Computed values

Compound  Space group  Case  Method  Distance from Zr to P (the 4 nearest P) [Å]  Stretching force constant between Zr and P (the 4 nearest P) [eV/Å²]
zincblende InP  F-43m  substitutional zirconium on the indium site (Zr_In), q = +1  DFT (r2SCAN)  2.54  7.5
zincblende AlP  F-43m  substitutional zirconium on the aluminum site (Zr_Al), q = +1  DFT (r2SCAN)  2.51  8.9